Within rev-vdW-DF2, the SeMoS/SMoSe bilayer of Janus MoSSe in the AbA BcB configuration (strain: -4% biaxial, stacking order: bottom → top, anions: uppercase) (remark: not checked against measurements; sensitive to the choice of valence shells) is found to have a vertical distance between the nearest atomic planes of adjacent layers of 3.042 Å. Within r2SCAN+rVV10, the etch step (*F)(*PH)GaF2 → the surface without it + GaF3(g) (GaF3 leaving; once the site has reacted with 3 HF) on clean GaP(110) (periodic surface cell, 1.25 nm² in area) (remark: not checked against measurements; it's only for a move to another site; the saddle may be that of another motion) is found to have an E_act of 0.60 eV, a transition-state energy relative to the adsorbed products of 0.54 eV and an E_a,overall (largest rise from any state to a later one, incl. desorption) of 2.21 eV. Within PBEsol on HSE06 geometries, Al on Hf's site next to C on O's site in HfZrO4 in Pc (polar orthorhombic phase, Hf and Zr in alternate (001) planes, charge 0, spin 1/2, on the O site with 2 Hf and 1 Zr at a mean 2.11 Å, about C1 symmetry, nucleus: Zr with 7 O at 2.03 to 2.78 Å and 1 C at 2.31 Å, 2.31 Å from the atom with the most spin) (remark: the isotropic part is numerically unsure by about 3 MHz; the isotropic part lacks core polarization) is found to have an a_iso(⁹¹Zr) of 11.0 MHz. thermal ALD of MoSi2 on Si-terminated hexagonal MoSi2(10-11) from MoO2Br2, then SiH3N(CH3)2 (doses: 10 Pa for 2 s then 100 Pa for 10 s, with 5 s purges) was studied in a mean-field microkinetic model on rev-vdW-DF2 (worse than guessing on published processes) (remark: this model missed its lab check; some by-products' volatility is assumed; saturation is unsure, as dense layers rebuild the surface; no growth of MoSi2, with solid SiO2 favoured; that may be false, as this functional puts deposition too far uphill), where its net Mo gain per ALD cycle at a substrate temperature of 100 °C equals 0.00 atoms/nm², its net Si gain per ALD cycle at a substrate temperature of 100 °C equals 0.00 atoms/nm², its net Mo gain per ALD cycle at a substrate temperature of 300 °C equals 0.00 atoms/nm², its net Si gain per ALD cycle at a substrate temperature of 300 °C equals 0.00 atoms/nm², its net Mo gain per ALD cycle at a substrate temperature of 400 °C equals 0.00 atoms/nm² and its net Si gain per ALD cycle at a substrate temperature of 400 °C equals 0.00 atoms/nm². Within DFT-r2SCAN, an O atom (bonded to 1 In and 2 Ga; 3.25 Å from the defect) at an O vacancy with one H 3.9 Å away (charge -1; as H on metal; the missing O was bonded to 2 In and 1 Ga; the metals nearest to the vacant site are In at 1.6 Å, In at 2.0 Å, In at 2.9 Å, In at 3.5 Å and Ga at 3.5 Å) in amorphous InGaZnO4 of low density (5.24 g/cm³) (remark: such values missed their lab check; a learned potential made the glass; metals trap two of the electrons, and in HSE06 such forms are almost never as stable as charge +1) is found to have a C_Q(¹⁷O) of 5.31 MHz and a η_Q of 0.19. Within PBEsol on rescaled r2SCAN geometries (VASP), beryllium on a silver site at a coherent twin boundary (CTB) on (111) in Ag in Fm-3m (remark: not checked against measurements) is found to have an E_seg at the site nearest the fault plane, negative for binding of -0.018 eV. An ordered monolayer of the phosphonic acid C11H26NO3P (R-PO(OH)2 → RPO3H* + ½ H2, R = 11-aminoundecyl) on bare Ni(111) (4.81 molecules per nm², 1 per cell) was studied in BEEF-vdW on rev-vdW-DF2 geometries (remark: not checked against measurements), where its energy change per molecule on reaction of the gas with the uncoated surface (negative if energy is released) equals -1.90 eV and its φ (uncoated substrate) equals 5.28 eV. the aqueous conversion of [Zr(C6H5O7)(OH)2(H2O)2]⁻ (capped octahedral, singlet, ligand bound by 1 alcohol O and 2 carboxyl O, protonated at carboxyl O) to [Zr(C6H5O7)(OH)2(H2O)]⁻ (octahedral, singlet, ligand bound by 1 alcohol O and 2 carboxyl O, protonated at carboxyl O) (balanced by liquid water; ligand, in any protonation state: citrate) was studied in PBE0-D3(BJ)/SMD//B3LYP-D4 with no outer waters (remark: not checked against measurements), where its standard-state Gibbs free energy change (25 °C) equals -11.8 kJ mol⁻¹. Within HISS, V_O+H near the SiO2/relaxed Si0.5Ge0.5(001) interface (z = 0.0 Å into amorphous SiO2, with z = 0 at interface 1) (remark: one site in one model; not checked against measurements) is found to have an energy change upon passivation, with atoms supplied by or released as H2 molecules and the Fermi energy at the center of the Si0.5Ge0.5 bandgap (negative when exothermic) of 1.10 eV. Within r2SCAN ΔSCF on HSE06 geometries, an O atom (bonded to 1 N at 1.47 Å, 1 Ga at 1.93 Å and 1 In at 2.25 Å; bonded to the added N; 1.6 Å into the amorphous InGaZnO4 from the interface) at an O vacancy with added N (charge +1; 0.3 Å into the amorphous InGaZnO4 from the interface) in a stack of amorphous InGaZnO4 capped with amorphous SiO2 (remark: atoms' shifts narrowly missed their lab check; one small model of the interface; includes a wider rearrangement of the stack) is found to have an O 1s core-level shift relative to the same atom in the defect-free structure of 1.77 eV. Mo(CO)6 adsorbed on NH-precovered Mo(321) with 10.8 NH per nm² (slab area 1.67 × 10⁻¹⁴ cm² per cell) was studied in RPBE//rev-vdW-DF2 (remark: the same calculation in rev-vdW-DF2 missed its lab check on clean surfaces), where its ΔE_ads (negative for stable adsorption) equals 0.14 eV. The band of the N-H stretch of weakly hydrogen-bonded NH2 bonded to Hf and Si (one mode per cell) at the reacting site after the step N-H* + HfCl4 → N-HfCl3* + HCl on α-cristobalite SiO2(101) with a surface NH2 density of 4.9 nm⁻² (computational cell 1.6 nm² in area) was studied in r2SCAN+rVV10 (remark: not checked against measurements; one of several forms of this termination; the product may have lower forms), where its infrared intensity per cell for polarization perpendicular to the surface equals 0.0 km/mol. The recoil ejection of Hf from the surface of rearranged form of bare monoclinic HfO2(001), then modified (added HCl: 0.9 per nm²) (outward normal recoil of Hf (5 Hf-O, 1 Hf-Cl surface bonds, depth 1.97 Å below the top atom), cell area 1.06 nm², 0 K) was studied in r2SCAN molecular dynamics (remark: not checked against measurements), where its estimated final outward KE of escaped HfClO2 following a recoil of 20.54 eV equals 3.69 eV and its estimated final outward KE of escaped HfO2 following a recoil of 34.24 eV equals 18.26 eV. Within r2SCAN+rVV10, the ligand transfer F* + SOCl2 → Cl* + SOFCl, which hands Cl to a top Si atom (originally bonded to 3 N and 1 F) on F/NH-terminated β-Si3N4(0001) (6.0 F/nm², 6.0 NH/nm²) (periodic surface cell, 1.50 nm² in area) is found to have a Cl-Si separation at the saddle point (bond formed in the reaction) of 2.38 Å, a S-F separation at the saddle point (bond formed in the reaction) of 1.84 Å, an interatomic S-Cl distance in the activated complex (bond cleaved by the reaction) of 2.54 Å, an interatomic F-Si distance in the activated complex (bond cleaved by the reaction) of 2.11 Å and a ν_imag of the transition state (lower bound) of 189 cm^-1. Al(N(CH3)2)2(acac) adsorbed on Al/Cu-terminated θ-CuAl2(101) (acac: acetylacetonate) was studied in RPBE//rev-vdW-DF2 (remark: the same calculation in rev-vdW-DF2 missed its lab check), where its ΔE_ads (negative for stable adsorption) equals -0.22 eV and its formation energy with Al(s), CH4(g), H2O(g), NH3(g) and H2(g) as reference species equals 8.65 eV. The reaction Cr* + 3 F* + 3 Hacac(g) → Cr vacancy + Cr(acac)3(g) + 3 HF(g) at a top Cr atom (originally bonded to 5 F) on (01-12) CrF3 at the fivefold site (periodic surface cell, 1.27 nm² in area) was studied in rev-vdW-DF2//r2SCAN+rVV10 (remark: r2SCAN+rVV10 missed its lab check on which materials etch; includes a rearrangement of the surface; its electronic state is in doubt), where its overall reaction energy, normalised to the number of atoms removed equals 2.91 eV. Within DFT-r2SCAN, an O atom (bonded to 4 In; 2.88 Å from the defect) at an O vacancy (charge 0; the missing O was bonded to 2 In and 1 Ga; nearest metals Ga at 1.6 Å, In at 1.8 Å, In at 2.5 Å, In at 3.3 Å and In at 3.5 Å) in amorphous oxide with a metal composition of In:Ga:Zn = 4:1:1 (remark: such values missed their lab check; a learned potential made the glass) is found to have a C_Q(¹⁷O) of 1.56 MHz and a η_Q of 0.43. Within harmonic transition-state theory on rev-vdW-DF2, the reaction Ni(CH2CHCH2)2* → Ni(CH2CHCH2)* + CH2CHCH2* on Ni/Si-terminated NiSi(111) precovered with 5.2 I per nm² (1.16 nm² cell) (remark: this method missed its lab check on clean surfaces' barriers; the layer rearranges into a higher form than its reference, and a lower one may exist; the saddle has no imaginary mode on a rigid slab; the surface itself rearranges; may be too fast, as any rise to the separated fragments isn't counted) is found to have a log10 of the rate constant of the forward reaction in s⁻¹ at 200 °C of 10.0, a log10 of the rate constant of the forward reaction in s⁻¹ at 300 °C of 10.5 and a log10 of the rate constant of the forward reaction in s⁻¹ at 400 °C of 10.9. Within HISS, Bi at a substitutional site paired with C in an interstitial position (Bi(Si)–C(i)) in diamond cubic Si (net magnetization 0 μB (q = +1), 1 μB (q = 0), metastable geometry for q = 0) (remark: such values missed their lab check) is found to have a lattice relaxation energy in charge state +1, starting from the relaxed structure of charge state 0 of 0.17 eV, a Huang–Rhys factor in charge state +1, starting from the geometry of charge state 0 of 7.2, an energy of the effective phonon mode at charge +1, 1D configuration coordinate for the +1/0 transition of 23 meV, a lattice relaxation energy in charge state 0, starting from the relaxed structure of charge state +1 of 0.11 eV, a Huang–Rhys factor in charge state 0, starting from the geometry of charge state +1 of 4.9 and an energy of the effective phonon mode at charge 0, 1D configuration coordinate for the +1/0 transition of 23 meV. Within DFT-r2SCAN, La substituting for Hf paired with an O-site vacancy (La(Hf)–V(O)) in hafnon (HfSiO4) (most stable geometry for each charge state) (remark: not checked against measurements) is found to have a V_rel (q = -2, E_F = VBM) of 14.4 Å3 and a relaxation volume of the defect with charge -2, electron chemical potential at the CBM of 6.5 Å3. Ru diffusion via vacancies in AlOs in Pm-3m (Al sublattice, paired with V_Al, rich limits at the elemental references or the onset of spontaneous vacancy formation, other compounds not considered) was studied in DFT-r2SCAN (remark: this method missed its lab check; an upper bound; diffusion in real samples may be far faster), where its activation energy of diffusion with equilibrium vacancies, Os-rich equals 6.13 eV and its activation energy of diffusion with equilibrium vacancies, Al-rich equals 7.01 eV. a wurtzite-phase Ga0.67Sc0.33N (0001) layer between two grounded Ir-terminated IrAl (001) contacts (8 cation layers, cation-ordered alloy with the minority species in zigzag chains, CsCl-structured IrAl strained into lattice match with the film, sharp-interface monodomain model) was studied in r2SCAN+rVV10 (remark: the same calculation in HSE06 missed its lab check), where its n-type SBH (polarization away from the interface) equals 2.10 eV, its conduction-band offset from the electrode Fermi level (P toward the interface) equals 1.91 eV, its hole SBH at the interface on the tail side of the polarization vector equals 1.38 eV and its Schottky barrier for holes Φ_Bp (P toward the contact) equals 1.57 eV. adsorbed NiCl on NiAl(110) (mixed Al/Ni termination, CH3CH(CH2)CH3 precoverage 3.2 nm⁻²) (slab area 0.94 × 10⁻¹⁴ cm² per cell) was studied in r2SCAN+rVV10//rev-vdW-DF2 (remark: the same calculation in rev-vdW-DF2 missed its lab check on clean surfaces), where its E_form (ref. Ni(s), HCl(g), H2(g)) equals -0.64 eV and its change in adsorption energy relative to the clean surface (positive = weaker binding) equals -0.25 eV. the fifth transition state in the aqueous cleavage of the Ge-O bond of GeF3-OSi(OH)3 (a cluster model of a silicate of Ge) by OH⁻ (3 further explicit waters, etchant at 1 mol/L, associative path; at this point: H transfer) was studied in ωB97M-V/SMD//B3LYP-D4, where its Wiberg bond index (WBI) for the Ge-O bond to the departing group equals 0.43, its charge of the central Ge in Knizia's intrinsic atomic orbital scheme equals 1.78 e and its IAO charge on the leaving O equals -0.93 e. Pt on Zr's site in monoclinic ZrO2 in P21/c (charge +1, spin 1/2, about C1 symmetry, nucleus: O with 3 Zr at 2.05 to 2.19 Å, 2.79 Å from the atom with the most spin) was studied in r2SCAN on HSE06 geometries, where its eQV_zz/h at the ¹⁷O nucleus equals 0.80 MHz and its integrated spin magnetization in the atom's Voronoi volume equals 0.031 electrons. Within DFT-HSE06, polar orthorhombic (Pca21) Hf0.75Zr0.25O2 with Si on 6.25% of the cation sites (stress-free, one quasi-random Hf23Zr7Si2O64 cell, single domain, axis 1 the long one and 3 along the polarization as counted from fluorite) (remark: not checked against measurements) is found to have an elastic modulus C44 of 86 GPa, an elastic modulus C55 of 18 GPa and an elastic modulus C66 of 94 GPa. Within B3LYP-D4/C-PCM with no outer waters, [Ir(C6H5N3)(H2O)5]³⁺(aq) (octahedral, singlet, ligand bound by 1 ring N, protonated at ring N; ligand, in any protonation state: benzotriazole) is found to have a bond distance from Ir to the endocyclic N atom of the ligand of 2.008 Å, a length of the shortest Ir–OH₂ bond of 2.061 Å and a maximum Ir–O(water) bond length of 2.097 Å. A vacancy of Ga next to interstitial H in beta-Ga2O3 in C2/m (on the Ga site with 4 O neighbours at a mean 1.84 Å, net spin 1 μB at charge +1 and 2 μB at charge 0, in a metastable form at charge +1) was studied in DD-r2SCAN (remark: may be a broken-symmetry spin state; one charge is never the lowest (negative U); the spin is unsure; the host also self-traps holes; such values missed their lab check), where its vertical emission energy for radiative hole capture at charge state 0 equals 0.39 eV and its optical ionization energy (vertical) for hole detrapping from charge +1 equals 3.18 eV. Within rev-vdW-DF2, HCl at Al-terminated TiAl(110) (γ phase) precovered by 11.0 Cl per nm² (slab area 1.37 × 10⁻¹⁴ cm² per cell) (remark: the surface itself rearranges; the layer rearranges into a lower form than its reference; may include a further rebuilding of the surface; the layer is metastable) is found to have a net QTAIM charge on the adsorbate of -0.01 e, a Δφ on adsorption of 0.24 eV and a wavenumber of the stiffest harmonic adsorbate mode of 2750 cm^-1. gaseous TaCl4(OMe) (name: tetrachloro(methoxo)tantalum) was studied in G0W0@ωB97X-D3(BJ)//ωB97X-D3(BJ) (remark: not checked against measurements), where its E_B of occupied level 1 (numbered from the HOMO, degenerate levels grouped) equals 11.1 eV, its E_B of occupied level 2 (numbered from the HOMO, degenerate levels grouped) equals 11.6 eV, its E_B of occupied level 3 (numbered from the HOMO, degenerate levels grouped) equals 11.9 eV, its E_B of occupied level 4 (numbered from the HOMO, degenerate levels grouped) equals 12.0 eV, its E_B of occupied level 5 (numbered from the HOMO, degenerate levels grouped) equals 12.8 eV and its E_B of occupied level 6 (numbered from the HOMO, degenerate levels grouped) equals 13.1 eV. Within LAK on r2SCAN geometries, a Ga atom (bonded to 5 O at 1.87 to 2.06 Å) in amorphous oxide with a metal composition of In:Ga:Zn = 2:1:3 (quenched sample no. 6, free of defects) (remark: such values missed their lab check; a learned potential made the glass) is found to have a quadrupole interaction constant C_Q of the ⁷¹Ga nucleus of -12.7 MHz. Within r2SCAN on r2SCAN+rVV10 geometries, a C atom (bonded to H and 2 C; one of 2 alike) of intact adsorbed CoCp(CO)2 on clean TiN(100) (surface coverage 0.86 nm⁻²) (remark: partly dissociated, with a bond stretched by over 18%) is found to have a ground-state partial charge on C from Bader analysis of -0.11 e and an initial-state C 1s CLS range over like atoms (max − min) of 0.05 eV.